Computed values

ordered Hf0.5Ti0.5WSi2 [Pm, no. 6] by PBEsol → volume 15 Å³ per atom
Ta2Nb3TiC6 [P3m1] by PBEsol → volume 11 Å³ per atom